Calculated properties

Within MS2, Sc2Zn3Ga3 in No. 47 is found to have a calculated density of 6.33 g/cc and a D(E_F) of 0.39 per eV per atom. Within DFT (r2SCAN), YSbSe3 in No. 62 is found to have a bulk elastic modulus of 31 GPa.